Crystal & Symmetry & Theory & Result \\
\hline
CuGaOS & P2$_1$/c, #14 & hybrid DFT (HSE06) & clamped-ion dielectric permittivity ε(∞) 4.90; refractive index 2.21; birefringence Δn 0.164; optical reflectivity at photon energies below E$_g$ 0.143; electronic polarizability volume 9.04 Å³ per formula unit \\
BaF$_4$GeO & Pbcm, #57 & DFT (r2SCAN) & clamped-ion dielectric permittivity ε(∞) 2.55; vibrational part of the static dielectric constant 7.07; refractive index 1.60; birefringence Δn 0.032; optical reflectivity at photon energies below E$_g$ 0.053; electronic polarizability volume 7.67 Å³ per formula unit \\